bare Ru(0001), reaction [C6H17N2Si]* + Ru(cymene)(chd) → [C6H17N2Si]Ru(cymene)* + chd (Ru(cymene)(chd) = (1,3-cyclohexadiene)(p-cymene)ruthenium) at a full inhibitor layer of bis(dimethylamino)dimethylsilane (bound by SiMe2(NMe2)2 → SiC6H17N2* + ½ H2; 1.9 per nm²), 1.57 nm² cell, gas at 10 Pa by transition-state theory on r2SCAN+rVV10 (remark: not checked against measurements; no saddle was found; the products lie above the transition state; with estimated vibrations) => log10 of the net rate per site in s⁻¹ at 150 °C, for this reaction in the absence of competing ones -31.9, log10 of the net rate per site in s⁻¹ at 250 °C, for this reaction in the absence of competing ones -25.8, log10 of the net rate per site in s⁻¹ at 350 °C, for this reaction in the absence of competing ones -21.7
amorphous HfO2 with 6.7 OH per nm², reaction C4H10O3P* + H2 → BuPO3H2 + H* at a full inhibitor layer of butylphosphonic acid (bound by BuPO3H2 + OH* → PC4H10O3* + H2O; 3.3 per nm²), 1.19 nm² cell, gas at 10 Pa by transition-state theory on rev-vdW-DF2//r2SCAN+rVV10 (remark: r2SCAN+rVV10 missed its lab check on layers' densities and losses; one patch of a glass that a learned potential made; the loss may only thin the layer) => log10 of the net rate per site in s⁻¹ at 150 °C, for this reaction in the absence of competing ones -31.0, log10 of the net rate per site in s⁻¹ at 250 °C, for this reaction in the absence of competing ones -23.1, log10 of the net rate per site in s⁻¹ at 350 °C, for this reaction in the absence of competing ones -17.7, log10 of the net rate per site in s⁻¹ at 450 °C, for this reaction in the absence of competing ones -13.8
amorphous Si3N4, surface groups: 4.3 NH2/nm² + 4.3 NH/nm², reaction Mo(CO)6 → MoC6O6(NH2)* (in which the surface's Si-N bond parts, with what it took from the surface in brackets) at a full inhibitor layer of pivalic acid (bound by tBuCOOH + NH2* → C5H9O2* + NH3; 3.4 per nm²), less one molecule per cell,, 1.16 nm² cell, gas at 10 Pa by transition-state theory on r2SCAN+rVV10 (remark: not checked against measurements; its edge-sharing tetrahedra may be unusually reactive; one patch of a glass that a learned potential made; the product can fall back, so it assumes a further step that takes 1 s; the slab has a lower form; with estimated vibrations) => log10 of the net rate per site in s⁻¹ at 150 °C, for this reaction in the absence of competing ones -22.5, log10 of the net rate per site in s⁻¹ at 250 °C, for this reaction in the absence of competing ones -18.8, log10 of the net rate per site in s⁻¹ at 350 °C, for this reaction in the absence of competing ones -17.8
clean (110) facet of W, reaction HfCp(NMe2)3 → Hf(C5H5)(NMe2)2* + NMe2* (HfCp(NMe2)3 = (cyclopentadienyl)tris(dimethylamido)hafnium) at a full inhibitor layer of 1-hexyne (bound by BuCCH → C6H9* + ½ H2; 5.4 per nm²), 1.48 nm² cell, gas at 10 Pa by transition-state theory on optB88-vdW//r2SCAN+rVV10 (remark: not checked against measurements; from a constrained structure, not a true saddle; the final products' energy is unknown; with estimated vibrations) => log10 of the net rate per site in s⁻¹ at 150 °C, for this reaction in the absence of competing ones -115.0, log10 of the net rate per site in s⁻¹ at 250 °C, for this reaction in the absence of competing ones -94.3, log10 of the net rate per site in s⁻¹ at 350 °C, for this reaction in the absence of competing ones -80.3
methylated a-SiO2 representing SiOCH, with surface densities of 2.8 nm⁻² for Si-CH3 and 1.4 nm⁻² for OH, reaction O-H* + Si(nPr)Cl3 → O-Si(nPr)Cl2* + HCl (Si(nPr)Cl3 = trichloro(propyl)silane), 1.45 nm² cell, gas at 10 Pa by transition-state theory on HSE06-D3(BJ)//r2SCAN+rVV10 (remark: r2SCAN+rVV10 missed its lab check on sticking probabilities; one patch of a glass that a learned potential made; the slab may have a lower form) => log10 of the net rate per site in s⁻¹ at 150 °C, for this reaction in the absence of competing ones -7.2, log10 of the net rate per site in s⁻¹ at 250 °C, for this reaction in the absence of competing ones -6.3, log10 of the net rate per site in s⁻¹ at 350 °C, for this reaction in the absence of competing ones -5.6, log10 of the net rate per site in s⁻¹ at 450 °C, for this reaction in the absence of competing ones -5.2
OH-terminated amorphous Al2O3 (7.2 OH nm⁻²), reaction O-H* + MoCl5 → O-MoCl4* + HCl at a full inhibitor layer of butylphosphonic acid (bound by BuPO3H2 + OH* → PC4H10O3* + H2O; 5.4 per nm²), 1.11 nm² cell, gas at 10 Pa by transition-state theory on rev-vdW-DF2//r2SCAN+rVV10 (remark: not checked against measurements; from a constrained structure, not a true saddle; one patch of a glass that a learned potential made; the final products' energy is unknown; the reference layer relaxed to a lower form; the slab has a lower form; with estimated vibrations) => log10 of the net rate per site in s⁻¹ at 250 °C, for this reaction in the absence of competing ones -91.2, log10 of the net rate per site in s⁻¹ at 400 °C, for this reaction in the absence of competing ones -71.4, log10 of the net rate per site in s⁻¹ at 550 °C, for this reaction in the absence of competing ones -58.8